r²SCAN run on TaPd₂ (100) [Cmcm] finished: work function Φ = 4.85 eV
r²SCAN run on ZnAlON [Pca2₁] finished: magnetic moment = 0.00 μB/atom
r2SCAN+D4 run on As₂Te₂Se [R3̄m] finished: magnetic moment = 0.00 μB/atom
PBEsol run on Ti₅Pd₂₅Te₈ [I4/m] finished: shear modulus = 34 GPa, modulus of elasticity = 84 GPa